DFT results

According to r2SCAN-L, BaSrTi2N4 (space group I-4) has an average volume per atom of 16.3 Å^3/atom. According to r2SCAN meta-GGA, Al1 Co1 Nb1 Ni1 (space group F-43m) (at 4.5 gigapascals) has a lattice parameter along the a axis of 5.917 Å, a crystallographic density Dx of 7.617 g cm⁻³, an average nearest-neighbor distance of 2.562 Å, a distance from aluminum to the closest atom in its first coordination shell of 2.562 Å, a longest Al–neighbour distance in the first coordination sphere of 2.562 Å and a ΔV/V of -2.274 %. At the r2SCAN meta-GGA level, Ga1 K1 Se4 Zn2 (space group I-4) shows a formation energy per atom of -0.78 eV per atom. According to DFT (PBEsol), Mo5 N3 W1 (space group P3m1) has a DOS within ~0.2 eV of EF of 0.550 states/eV per atom, a GH of 114.8 GPa, a Young's modulus (Voigt–Reuss–Hill average) of 309.5 GPa, an elastic tensor component C11 of 478.9 GPa, an elastic tensor component C12 of 284.1 GPa and an elastic tensor component C13 of 243.7 GPa. According to MACE-MPA-0 (machine-learned potential), Pt1 Ru1 (space group P4/mmm) (with the lattice vectors of CoPt) (remark: without LO-TO splitting) has a maximum zone-center phonon frequency (no LO-TO splitting) of 241 cm⁻¹. According to r2SCAN meta-GGA, Al4AsSb3 (space group P3m1) (+3% uniaxial strain along [0001], other dimensions held) has an energy relative to the unstrained structure of 9.598 meV per atom and a uniaxial normal stress (compression negative) of 3.596 GPa. According to MS1, tetragonal KN3 (-1% uniaxial deformation along [100]) has an energy relative to the unstrained structure of 0.354 meV per atom and a uniaxial normal stress (compression negative) of -0.382 GPa. At the optB88-vdW level, Pb1 S1 Se1 Sn1 (space group Pmm2) shows an average volume per atom of 28.6 Å^3/atom. At the PET-OMAD-S (machine-learned potential) level, ordered SrS0.5Te0.5 (space group R-3m) shows a bulk modulus of 45 GPa. According to DFT (PBEsol), Ge1 Ni2 Pd1 Pt1 Si1 (space group P4mm) (-0.8% uniaxial deformation along [110]) (remark: without LO-TO splitting) has a maximum zone-center phonon frequency (no LO-TO splitting) of 417 cm⁻¹. According to rev-vdW-DF2, Cd2Hg3Se5 (space group R3m) (remark: doubtful: it includes the strain energy of another functional's geometry) has a formation energy per atom of -0.30 eV per atom. According to HSE03, Cu1 Pd2 Zn1 (space group Fm-3m) (biaxial ε∥ = +0.8%, (110) plane) has an average volume per atom of 13.9 Å^3/atom. At the DFT (PBEsol) level, Mo7 Nb1 (space group P4/mmm) shows an elastic tensor component C33 of 472.5 GPa, an elastic tensor component C44 of 93.10 GPa, a Hill-averaged Poisson ratio of 0.314, a longitudinal wave velocity of the polycrystalline aggregate of 6.413 km s⁻¹, a transverse elastic wave velocity in the polycrystal of 3.343 km s⁻¹ and a Debye temperature from elastic constants of 446.0 K. According to r2SCAN meta-GGA, Al2 Ba2 O6 Sr1 (space group C2/m) has a mean bond length between the Al site and its 3 nearest neighbours of 1.699 Å. According to evGW@r2SCAN, CaZn3Se4 (space group Pm) has a calculated band gap of 3.02 eV. According to B1WC, H2 Rb2 S1 (space group C2/c) (with the lattice vectors of K2H2S) has a calculated lowest direct bandgap of 4.744 eV. According to HSE06 hybrid DFT, BaHOCl (space group P63mc) has a calculated band gap of 6.23 eV. At the HSE06 hybrid DFT level, LaAuO2 (space group R-3m) (+1.5% biaxial strain in the (0001) plane, other dimensions held) shows a calculated lowest direct bandgap of 3.832 eV, an energy relative to the unstrained structure of 5.804 meV per atom and an average in-plane stress (tensile positive) of 3.104 GPa. According to PET-OMat-S (machine-learned potential), BeMg4SSe4 (space group R3m) has an elastic tensor component C44 of 14.38 GPa, a Hill-averaged Poisson ratio of 0.339, a longitudinal wave velocity of the polycrystalline aggregate of 4.865 km s⁻¹, a transverse elastic wave velocity in the polycrystal of 2.401 km s⁻¹ and a Debye temperature from elastic constants of 277.4 K. According to HSE06 hybrid DFT, Al2 Co1 Y1 (space group Cmcm) (+1% uniaxial deformation along [100]) has a DOS within ~0.2 eV of EF of 0.514 states/eV per atom, an energy relative to the unstrained structure of 0.710 meV per atom and a uniaxial normal stress (compression negative) of 1.226 GPa. According to r2SCAN meta-GGA, C1 Ge2 Si2 Zr1 (space group Imm2) has an average volume per atom of 18.7 Å^3/atom. According to HLE17, Mg3O2Se (space group Immm) (remark: doubtful) has a hole effective mass (harmonic mean over directions) of 0.538 mₑ. According to r2SCAN+D3(BJ)-ATM, Ba4 Ge1 S7 Se1 Sn1 (space group P1) has a me* of 0.55 mₑ. At the DFT (PBEsol) level, C4 Nb1 Si2 W1 (space group P3m1) shows a DOS within ~0.2 eV of EF of 0.352 states/eV per atom, a GH of 54.18 GPa, a Young's modulus (Voigt–Reuss–Hill average) of 150.3 GPa, an elastic tensor component C11 of 366.1 GPa, an elastic tensor component C12 of 125.1 GPa and an elastic tensor component C13 of 140.9 GPa. According to DFT (PBEsol), Cd2HgTe3 (space group P3m1) (remark: doubtful: the gap is so narrow that the bands may be crossed or inverted) has a calculated lowest direct bandgap of 0.018 eV. According to HSE06 hybrid DFT, F6 Ir1 Na1 (space group R-3) has a largest local magnetic moment (spin contribution) of 1.397 μ_B. At the DFT (PBEsol) level, Cl4 Fe1 Li1 (space group I-4) shows an elastic tensor component C33 of 9.97 GPa, an elastic tensor component C44 of 4.15 GPa, a largest local magnetic moment (spin contribution) of 3.693 μ_B, a Hill-averaged Poisson ratio of 0.228, a longitudinal wave velocity of the polycrystalline aggregate of 1.891 km s⁻¹ and a transverse elastic wave velocity in the polycrystal of 1.122 km s⁻¹. At the PET-MAD-S 1.6 (machine-learned potential) level, Ge3 Sn1 V4 Zr4 (space group I4mm) shows a transverse elastic wave velocity in the polycrystal of 2.559 km s⁻¹ and a Debye temperature from elastic constants of 328.4 K. At the HSE12s level, Nb1 Ru1 Si2 (space group P4/nmm) shows an average volume per atom of 14.7 Å^3/atom. At the r2SCAN meta-GGA level, B1 Ca1 Pt3 (space group P4mm) shows a lattice parameter along the a axis of 3.990 Å, a c-axis length of 4.933 Å, a crystallographic density Dx of 13.45 g cm⁻³ and an average nearest-neighbor distance of 2.265 Å. According to HSE06 hybrid DFT, Al4 Ni1 Sn1 (space group P4/mmm) has a bulk modulus of 86 GPa. At the MACE-MPA-0 (machine-learned potential) level, ordered Mg0.6Zn0.4Se (space group R-3m) shows an average volume per atom of 20.2 Å^3/atom.